Computed values

zinc-blende SiGe [F-43m, #216], V_{Ge}–V_{Si} center, an ordered alloy, charge -2, spin 1, about Cs symmetry, nucleus: Ge with 4 Si at 2.40 to 2.43 Å, 4.06 Å from the atom with the most spin, mean of 2 alike
functional: PBEsol on HSE06 geometries
remark: not a gapped ground state in this method; the isotropic part lacks core polarization
⁷³Ge Fermi contact hyperfine interaction: -5.82 MHz
anisotropic ⁷³Ge hyperfine coupling constant b (A∥ = a + 2b): -0.77 MHz

alpha-quartz SiO2, Ge_{Si}–O_{i} center, charge -1, spin 1/2, about C1 symmetry, nucleus: Ge with 5 O at 1.76 to 1.91 Å, part of the defect, 1.91 Å from the atom with the most spin
functional: r2SCAN on HSE06 geometries
remark: the isotropic part lacks core polarization
⁷³Ge Fermi contact hyperfine interaction: 34.3 MHz
anisotropic ⁷³Ge hyperfine coupling constant b (A∥ = a + 2b): 1.03 MHz

alpha-quartz GeO2, B_{Ge} center, charge 0, spin 1/2, about C1 symmetry, nucleus: Ge with 4 O at 1.74 Å, 4.43 Å from the atom with the most spin
functional: HSE06
remark: the isotropic part lacks core polarization
⁷³Ge Fermi contact hyperfine interaction: 0.79 MHz
anisotropic ⁷³Ge hyperfine coupling constant b (A∥ = a + 2b): -0.01 MHz

beta-Si3N4 [P6_3/m, #176], Ge_{Si}–V_{Si} center, charge -1, spin 1/2, about C1 symmetry, nucleus: Ge with 4 N at 1.80 to 1.87 Å, part of the defect, 3.73 Å from the atom with the most spin
functional: DD-PBE0 on HSE06 geometries
remark: the isotropic part lacks core polarization
⁷³Ge Fermi contact hyperfine interaction: -0.03 MHz
anisotropic ⁷³Ge hyperfine coupling constant b (A∥ = a + 2b): -0.05 MHz

Ge-I, B_{Ge}–V_{Ge} center, at the measured lattice, charge 0, spin 1/2, about Cs symmetry, nucleus: Ge with 4 Ge at 2.45 to 2.46 Å, 6.26 Å from the atom with the most spin, mean of 2 alike
functional: DD-PBE0 on HSE06 geometries
remark: sensitive to the k-mesh; rough, as it's sensitive to the k-mesh; the isotropic part lacks core polarization
⁷³Ge Fermi contact hyperfine interaction: -7.88 MHz
anisotropic ⁷³Ge hyperfine coupling constant b (A∥ = a + 2b): -0.97 MHz

Si-I, Ge_{Si}–C_{i} center, charge +1, spin 1/2, about Cs symmetry, nucleus: Ge with 4 Si at 2.41 to 2.50 Å, part of the defect, 3.81 Å from the atom with the most spin
functional: DD-PBE0 on HSE06 geometries
remark: sensitive to the k-mesh; the isotropic part lacks core polarization
⁷³Ge Fermi contact hyperfine interaction: 1.02 MHz
anisotropic ⁷³Ge hyperfine coupling constant b (A∥ = a + 2b): -0.04 MHz

wurtzite AlN [P63mc], Ge on N's site, charge +2, spin 3/2, about C3v symmetry, nucleus: Ge with 4 Al at 2.40 to 2.44 Å, part of the defect and with the most spin
functional: PBEsol on HSE06 geometries
remark: the isotropic part lacks core polarization
⁷³Ge Fermi contact hyperfine interaction: -7.45 MHz
anisotropic ⁷³Ge hyperfine coupling constant b (A∥ = a + 2b): 0.44 MHz

alpha-Al2O3 [R-3c], Ge on Al's site next to a vacancy of Al, charge 0, spin 1, about C1 symmetry, nucleus: Ge with 6 O at 1.84 to 1.95 Å, part of the defect, 3.81 Å from the atom with the most spin
functional: PBEsol on HSE06 geometries
remark: the ground state is unsure; the isotropic part lacks core polarization
⁷³Ge Fermi contact hyperfine interaction: 0.54 MHz
anisotropic ⁷³Ge hyperfine coupling constant b (A∥ = a + 2b): -0.02 MHz

HfZrO4 [Pc], Ge on Hf's site, polar orthorhombic phase, Hf and Zr in alternate (001) planes, charge +1, spin 1/2, about C1 symmetry, nucleus: Ge with 6 O at 1.89 to 1.98 Å, part of the defect, 1.89 Å from the atom with the most spin
functional: r2SCAN on HSE06 geometries
remark: the isotropic part lacks core polarization
⁷³Ge Fermi contact hyperfine interaction: 14.1 MHz
anisotropic ⁷³Ge hyperfine coupling constant b (A∥ = a + 2b): 0.36 MHz